DFT results

Task: estimate the r²SCAN result for a LaRuSi2(061) slab (Cmcm).
Answer: workfunction 3.76 eV

Task: estimate the r²SCAN result for a hcp Ag(10-10) slab (P6_3/mmc).
Answer: workfunction 4.38 eV
When Ag (Fm-3m) is measured, the work function is 4.7 eV (clean surface).

Task: estimate the GGA-PBEsol result for the (001) surface of FeB-type YPt (Pnma).
Answer: workfunction 3.28 eV

Task: estimate the r²SCAN result for the (001) surface of Sc2ON (I41/amd).
Answer: workfunction 1.44 eV

Q: What does r²SCAN give for a TiSi(001) slab (I4_1/amd)?
A: The workfunction is 3.52 eV.

Q: What does r²SCAN give for a Zr4C3O2(0001) slab (R-3m)?
A: The workfunction is 4.99 eV.

Q: What does r2SCAN+rVV10 give for the (510) surface of La3CoC4 (C2/m) (no spin)?
A: The workfunction is 2.65 eV.

Task: estimate the r2SCAN+rVV10 result for an YSi(311) slab (Fm-3m).
Answer: workfunction 2.84 eV

Task: estimate the r2SCAN+rVV10 result for the (010) surface of Y2Si3 (Immm).
Answer: workfunction 4.91 eV

Task: estimate the r²SCAN result for the (110) surface of KCa2Au4 (I4/mmm).
Answer: workfunction 2.58 eV

Q: What does r2SCAN+rVV10 give for the (010) surface of PbSnP4N8 (Cm)?
A: The workfunction is 5.31 eV.

Q: What does r²SCAN give for a FeNiP(001) slab (Pnma)?
A: The workfunction is 4.50 eV.

Q: What does GGA-PBEsol give for a ScTa3C3(100) slab (I4_132)?
A: The workfunction is 3.91 eV.

Task: estimate the r²SCAN result for an anti-NiAs-type RhB(10-13) slab.
Answer: workfunction 4.75 eV

Task: estimate the r2SCAN+rVV10 result for a monoclinic BaBiO3(100) slab (C2/m).
Answer: workfunction 3.01 eV

Q: What does r²SCAN give for the (2-1-12) surface of Hf6Ti3C2N6 (P-31m)?
A: The workfunction is 2.86 eV.

Q: What does r²SCAN give for a HfTaTc2(110) slab (Fm-3m)?
A: The workfunction is 4.45 eV.

Q: What does r²SCAN give for a TcGe(110) slab (P2_13)?
A: The workfunction is 4.84 eV.

Q: What does r²SCAN give for a TaGe(201) slab (P2_13)?
A: The workfunction is 4.33 eV.

Task: estimate the r²SCAN result for a MgHfAs2(10-10) slab (P-3m1).
Answer: workfunction 5.07 eV

Task: estimate the r²SCAN result for a BaIrAs2(10-2) slab (P2_1/m).
Answer: workfunction 3.55 eV

Task: estimate the r2SCAN+rVV10 result for a Heusler Fe2VGa(110) slab.
Answer: workfunction 4.84 eV

Task: estimate the GGA-PBEsol result for the (10-14) surface of La2NS (R-3m).
Answer: workfunction 2.12 eV

Task: estimate the r2SCAN+rVV10 result for the (001) surface of SrAg3Au2 (P4/nmm).
Answer: workfunction 3.08 eV